DFT results

PBE run on monoclinic ordered FeGa1.5Al1.5 (P2/m) finished: unit cell dimension a = 6.276 Å, b = 6.481 Å, lattice parameter c = 6.285 Å
r2SCAN run on rock-salt lead telluride (Fm-3m) finished: unit cell dimension a = 6.535 Å, ρ_calc = 7.967 g/cm3, mean distance to the closest neighbouring atom = 3.268 Å, average distance between Te and its 6 nearest neighbours = 3.268 Å; vs expt.: a = 6.45 Å (cubic NaCl type, 300 K), density = 8.25 g/cm³ (NaCl structure)
PBE run on hexagonal IrAl5Cu (P-6m2), Au_{Al} (site 6 of 6), 3.33% Au finished: unit cell dimension a = 2.868 Å, lattice parameter c = 30.10 Å, ⟨dNN⟩ (dopant site, 12-fold coordination) = 2.814 Å, relative change in mean atomic volume = 0.335 %
PBE+D3(BJ) run on trigonal hafnium diselenide (P-3m1), As_{Se}, under -0.5% of biaxial strain in the (0001) plane, 1 in 18 finished: unit cell dimension a = 3.697 Å, lattice parameter c = 6.035 Å, ⟨dNN⟩ (dopant site, 3-fold coordination) = 2.638 Å, relative change in mean atomic volume = -0.897 %
r2SCAN run on monoclinic ordered W0.2Mo0.8 (C2/m), Ta_{Mo} (next to 6 Mo and 2 W), 3.57% Ta finished: unit cell dimension a = 13.01 Å, b = 4.469 Å, lattice parameter c = 2.736 Å, ⟨dNN⟩ (dopant site, 8-fold coordination) = 2.756 Å, relative change in mean atomic volume = 0.351 %
PBEsol run on rhombohedral CuAlTi2O6 (R3) finished: unit cell dimension a = 4.998 Å, lattice parameter c = 13.45 Å
PBE run on rhombohedral Al7P2As5 (R3m), Ge_{Al} (site 5 of 7), 4.76% Ge finished: unit cell dimension a = 4.018 Å, lattice parameter c = 68.70 Å, ⟨dNN⟩ (dopant site, 4-fold coordination) = 2.519 Å, relative change in mean atomic volume = 0.538 %
PBEsol run on tetragonal Mg3H2Cl4 (I4/mmm) finished: unit cell dimension a = 7.299 Å, lattice parameter c = 7.261 Å, ρ_calc = 1.860 g/cm3, mean distance to the closest neighbouring atom = 2.134 Å, shortest nearest-neighbor distance = 1.815 Å
PBE run on tetragonal Ba2ZrSnO6 (P4/mmm), Hf_{Zr}, 1 in 4 finished: unit cell dimension a = 4.219 Å, lattice parameter c = 8.369 Å, ⟨dNN⟩ (dopant site, 6-fold coordination) = 2.097 Å, relative change in mean atomic volume = -0.327 %
PBE run on Li2ClBr (P4/mmm), Mg substituting for Li (next to 2 Br and 4 Cl), 1 in 16 finished: unit cell dimension a = 3.807 Å, lattice parameter c = 5.459 Å, ⟨dNN⟩ (dopant site, 6-fold coordination) = 2.857 Å, relative change in mean atomic volume = 3.918 %
r2SCAN run on monoclinic InGa3Al2N6 (Cm), O_{N} (next to 3 Al and 1 Ga), 1 in 18 finished: unit cell dimension a = 11.88 Å, b = 3.214 Å, lattice parameter c = 7.678 Å, ⟨dNN⟩ (dopant site, 4-fold coordination) = 1.994 Å, relative change in mean atomic volume = 0.850 %
PBE+D3(BJ) run on trigonal Hf3SSe5 (P3m1) finished: unit cell dimension a = 3.694 Å, lattice parameter c = 18.07 Å
PBEsol run on Ta2Si3C5 (R3m) finished: unit cell dimension a = 3.169 Å, lattice parameter c = 40.74 Å
PBEsol run on rock-salt ScN (Fm-3m), S substituting for N, 1 in 16 finished: unit cell dimension a = 4.518 Å, ⟨dNN⟩ (dopant site, 6-fold coordination) = 2.402 Å, relative change in mean atomic volume = 3.050 %
PBEsol run on monoclinic Ti4NbN5 (C2/m), C_{N} (next to 2 Nb and 4 Ti), 1 in 15 finished: unit cell dimension a = 9.983 Å, b = 3.002 Å, lattice parameter c = 7.360 Å, ⟨dNN⟩ (dopant site, 6-fold coordination) = 2.110 Å, relative change in mean atomic volume = 0.419 %
PBEsol run on tetragonal ordered Ge0.75Si0.25 (P-4m2) finished: unit cell dimension a = 3.976 Å, lattice parameter c = 11.22 Å, ρ_calc = 4.604 g/cm3, mean distance to the closest neighbouring atom = 2.428 Å, d_min (non-H atoms only) = 2.414 Å